Computed values

* Fe2SeS in P-6m2, on the lattice of Ti2SeS: HSE03 computed E_g 0.00 eV
* tetragonal Zr2TiMoN4 in I-4m2: r2SCAN a-axis length 4.461 Å, unit-cell edge length c 8.817 Å, volumetric mass density 7.237 g cm⁻³, mean distance to the closest neighbouring atom 2.177 Å, minimum first-shell coordination distance d_min of Mo 2.214 Å, longest Mo bond length in the first coordination shell 2.232 Å
* rhombohedral GaAlSb2 in R3m, +2% (0001) biaxial strain, out-of-plane dimension fixed: PBEsol (remark: without LO-TO splitting) maximum zone-center phonon frequency (no LO-TO splitting) 306 1/cm
* In2GaAlSe6 in Cm: LDA (remark: doubtful: it includes the strain energy of another functional's geometry) ΔE_f -0.55 eV/atom